Calculated properties

Formula & Case & Theory & Remark & Result \\
\hline
decomposition of MoO$_2$Br$_2$* to MoOBr$_2$* + O* over silicon-terminated Mo$_3$Si(110) with preadsorbed iodine (5.9 atoms/nm²) & 1.35 nm² cell & harmonic transition-state theory on rev-vdW-DF2 & this method missed its lab check on clean surfaces' barriers; the layer rearranges into a higher form than its reference, and a lower one may exist; may be too fast, as any rise to the separated fragments isn't counted & log10 of the forward rate constant in s⁻¹ at 200 °C 8.8; log10 of the forward rate constant in s⁻¹ at 300 °C 9.5; log10 of the forward rate constant in s⁻¹ at 400 °C 10.0; log10 of the reactive sticking probability at 300 °C, assuming no blocking by the layer -3.8 \\
(001) silicon with HfO$_2$ over an interlayer of SiO$_2$ & O atom (bonded to 3 Hf at 2.01 to 2.21 Å; 0.3 Å from the defect's centre; 3.2 Å into the amorphous HfO2 from the SiO2/HfO2 interface nearest the channel's upper face) at an O vacancy (charge +2; 3.5 Å into the amorphous HfO2 from the SiO2/HfO2 interface nearest the channel's upper face) in a stack & PBEsol ΔSCF on HSE06 geometries & atoms' shifts narrowly missed their lab check; one small model of the interface; atoms move off their sites; the defect has rebonded away from its first site; a final state kept from drawing electrons into an empty level; without the defect, a final state kept from drawing electrons into an empty level & E$_B$(O 1s, with defect) − E$_B$(O 1s, same atom without defect) 0.80 eV; ΔE$_B$^initial(O 1s) vs. the same atom without the defect 0.71 eV; core-hole screening contribution to the O 1s shift with respect to the same atom in the absence of the defect 0.09 eV \\
the gas-phase dissociation MnCp(CO)2(OH2) → MnCp(CO)(OH2) + CO & - & B2GP-PLYP-D3(BJ)//ωB97X-D3(BJ) & not checked against measurements; a ground state's spin is unsure; spin-contaminated & 0 K bond dissociation energy 2.59 eV \\
substitutional Pd at a lattice site 4.0 Å below the stepped Mo(321) surface & - & rev-vdW-DF2 & this method missed its lab check on pure metals & substitutional formation energy E$_{form}$ (Pd supplied by solid palladium, Mo removed to solid molybdenum) 0.79 eV \\
amorphous In-Ga-O with In:Ga = 1:5 & O atom (bonded to 3 Ga; 3.18 Å from the defect) at interstitial H (charge -1; as H on metal; nearest metals Ga at 1.5 Å, Ga at 2.7 Å, Ga at 2.8 Å, Ga at 2.9 Å and Ga at 3.1 Å) & r²SCAN & not checked against measurements; a learned potential made the glass; usually not the lowest form at this charge; without the cell's charged background, about 0.2 eV higher per unit of positive charge; with the core hole its sign may differ & O 1s binding energy shift in the initial-state approximation, relative to the O mean in the pristine film -0.13 eV; initial-state O 1s core-level binding energy shift relative to the same atom in the defect-free structure -0.19 eV \\
amorphous In-Zn-O with In:Zn = 1:5 & O atom (bonded to 2 In and 2 Zn; 2.84 Å from the defect) at interstitial H (charge -1; as H on metal; nearest metals Zn at 1.7 Å, Zn at 1.7 Å, Zn at 2.6 Å, In at 2.6 Å and In at 3.3 Å) & r²SCAN & such values missed their lab check; a learned potential made the glass; usually not the lowest form at this charge & ¹⁷O quadrupolar coupling constant C_Q -2.41 MHz; EFG asymmetry parameter η 0.63 \\
wurtzite gallium nitride & $\mathrm{Mn_{Ga}}$-$\mathrm{Sn_{Ga}}$ pair, net spin 4 μB at charge +1 and 5 μB at charge 0 & r²SCAN & - & mass-weighted displacement ΔQ between charge states +1 and 0 1.40 amu^½ Å; maximum displacement of any atom between the q = +1 and q = 0 geometries 0.15 Å \\
c-boron nitride & $\mathrm{N_{B}}$, charge +1, spin 1/2, about C3v symmetry, nucleus: B with 4 N at 1.55 to 1.57 Å, 2.8 Å from the atom with the most spin, mean of 3 alike & r²SCAN on HSE06 geometries & - & ¹¹B quadrupolar coupling constant C$_Q$ -0.09 MHz; ∫(ρ↑ − ρ↓) dV over the atom's Voronoi cell 0.000 electrons \\